Simulation summary

ScAlIn2O6 (R3) by DFT (PBEsol) -> electron effective mass m* 0.32 m0
CuAlSi$_{2}$O$_{6}$ (C2/c, monoclinic) by DFT (PBE) -> electron effective mass m* 0.63 m0
Al$_{3}$Ta$_{3}$N$_{8}$ (R-3m, rhombohedral) by DFT (PBE) -> electron effective mass m* 0.40 m0
Sn$_{3}$S$_{2}$Se$_{4}$, sheet by DFT (PBEsol) (remark: doubtful) -> electron effective mass m* 0.33 m0
HfZr3S8 (Amm2) by DFT (PBE) -> electron effective mass m* 0.20 m0
SrAl$_{6}$ZrO$_{12}$ (C2, monoclinic) by DFT (PBE) -> electron effective mass m* 1.83 m0
hydrophilite (CaCl$_{2}$) by r2SCAN meta-GGA -> electron effective mass m* 0.90 m0
ScSbTe$_{3}$, sheet by DFT (PBE) -> electron effective mass m* 0.28 m0
ordered Ga$_{0.5}$Al$_{0.5}$P (Pmc2$_{1}$, orthorhombic), under uniaxial strain of +2.4% in the [001] direction by r2SCAN meta-GGA -> electron effective mass m* 0.28 m0
PbAl$_{2}$HfO$_{6}$ (P4/mmm, tetragonal) by r2SCAN meta-GGA -> electron effective mass m* 0.56 m0
KFeSe$_{2}$ (C2/c, monoclinic), ε$_{biax}$ = -1.5% in the (001) plane by DFT (PBEsol) (remark: doubtful: the gap is so narrow that the bands may be inverted) -> electron effective mass m* 2.01 m0
SnO$_{2}$ (C2/c, monoclinic) by DFT (PBEsol) -> electron effective mass m* 0.29 m0 [measured: SnO2 (P42/mnm): electron mass = 0.3 m_e (density-of-states)]
hexagonal diamond Si, ε$_{biax}$ = +0.5% in the (10-10) plane by DFT-LDA (remark: doubtful: the gap is so narrow that the bands may be inverted) -> electron effective mass m* 0.27 m0 [measured: unstrained Si (phase not stated): electron mass = 0.19 m_e (smallest effective mass)]
AuAlSe$_{2}$ (Pmn2$_{1}$, orthorhombic) by PBE+D3(BJ) (remark: doubtful: the k-points may have missed a band edge, or a crossing of bands) -> electron effective mass m* 0.42 m0
HgZn3Se4 (Cm) by DFT-LDA -> electron effective mass m* 0.04 m0
MgSiN$_{2}$ (R3m, rhombohedral), ε$_{biax}$ = -1.5% in the (0001) plane by rSCAN -> electron effective mass m* 0.41 m0
WSeTe (P6$_{3}$mc, hexagonal), under uniaxial strain of +1% in the [11-20] direction by PBE+D3(BJ) (remark: doubtful) -> electron effective mass m* 0.43 m0
alpha-GaPO$_{4}$, ε$_{biax}$ = +1% in the (0001) plane by DFT (PBE) -> electron effective mass m* 0.52 m0
Tl$_{2}$Te$_{5}$ (I4/m, tetragonal) by LAK (remark: doubtful) -> electron effective mass m* 0.19 m0
BaTaSbO$_{6}$ (F-43m, cubic) by LAK -> electron effective mass m* 0.36 m0
LaTiNO$_{2}$ (Pmma, orthorhombic), at a pressure of 15 GPa by r2SCAN meta-GGA -> electron effective mass m* 0.46 m0
CsBrF (I4/mmm, tetragonal), ε$_{biax}$ = -0.75% in the (001) plane by DFT (PBE) -> electron effective mass m* 1.46 m0
In3AlN4 (Pm) by PBE+D3 -> electron effective mass m* 0.08 m0
Cd4HgS5 (I-4m2), +3% shear strain between [100] and [001] by DFT (PBE) -> electron effective mass m* 0.09 m0